r2SCAN meta-GGA predicts that the BaSr<sub>4</sub>U<sub>3</sub>O<sub>14</sub>(100) surface [Cmce, no. 64] has a surface energy per unit area of 1.11 J/m2.

r2SCAN meta-GGA predicts that a N interstitial (N<sub>i</sub>) in ε-Ag<sub>3</sub>Sn has a single-atom nitrogen binding energy in the host of -2.76 eV, an effective volume of one added nitrogen atom of 10.8 Å^3 and a change in total cell magnetisation on addition of one nitrogen atom of 0.00 μ_B.

HSE06 hybrid DFT gives kesterite CuZn<sub>2</sub>InS<sub>4</sub> a calculated bandgap of 2.03 eV.

the study of a defect (r2SCAN, against HSE06's band edges) predicts that antisite Sn on the P sublattice (Sn<sub>P</sub>) in chalcopyrite BeSnP<sub>2</sub> has a ΔE<sub>f</sub> of the defect at midgap under optimal growth conditions for its formation of 1.73 eV.

r2SCAN+rVV10 gives AlGeSe3 [R-3] a D<sub>calc</sub> of 4.82 g/cc, an energy above the convex hull of competing phases of 6 meV atom⁻¹ and an atomisation energy per atom of 3.81 eV atom⁻¹.

r2SCAN meta-GGA gives SrRhO<sub>3</sub> [Pnma, no. 62] a D<sub>calc</sub> of 6.53 g/cc, an energy above the convex hull of competing phases of 19 meV atom⁻¹, an atomisation energy per atom of 4.99 eV atom⁻¹ and a density of states at the Fermi energy of 0.41 per eV per atom.

DD-RSH-CAM with spin-orbit coupling gives SiTeS [P2<sub>1</sub>/c, no. 14] an offset of the lowest direct gap above the band gap calculated with DD-RSH-CAM of 0.08 eV.

HSE06 hybrid DFT predicts that OsSe<sub>2</sub> [Pnnm, no. 58] has a calculated smallest direct band-gap energy E<sub>g</sub>,dir of 1.14 eV and a calculated band-gap energy (incl. SOC) of 0.76 eV.

r2SCAN meta-GGA predicts that the Ni<sub>3</sub>Pt<sub>4</sub>(103) surface [I4/mmm, no. 139] has a surface energy per unit area of 2.08 J/m2.

r2SCAN meta-GGA gives the LiBiSiO<sub>4</sub>(010) surface [Pnma, no. 62] (remark: may be polar) a surface energy per unit area of 0.88 J/m2.

r2SCAN+U predicts that TaVO<sub>5</sub> [C2/c, no. 15] has a modulus of elasticity in shear of 41 GPa and a modulus of elasticity of 100 GPa.

HSE06 hybrid DFT predicts that RbZnBr<sub>3</sub> [C2/c, no. 15] has a calculated smallest direct band-gap energy E<sub>g</sub>,dir of 4.29 eV.

r2SCAN meta-GGA predicts that Zr<sub>2</sub>N [P4<sub>2</sub>/mnm, no. 136] has a D<sub>calc</sub> of 6.74 g/cc, an energy above the convex hull of competing phases of -35 meV atom⁻¹, an atomisation energy per atom of 6.76 eV atom⁻¹ and a density of states at the Fermi energy of 0.44 per eV per atom.

r2SCAN meta-GGA gives LaPd<sub>2</sub>Al<sub>3</sub> [P6/mmm, no. 191] a bulk modulus B of 113 GPa.

HSE06 hybrid DFT predicts that La<sub>4</sub>MgTi<sub>3</sub>O<sub>12</sub> [P-1, no. 2] has a calculated bandgap of 1.76 eV.

r2SCAN meta-GGA gives a single tin impurity atom in HfZr<sub>3</sub>N<sub>2</sub> [P-3m1, no. 164] a dilute heat of solution of Sn of 1.58 eV, an enthalpy of solution of Sn at saturation of 3.01 eV and a Sn solute misfit volume ΔV of 4.6 Å^3.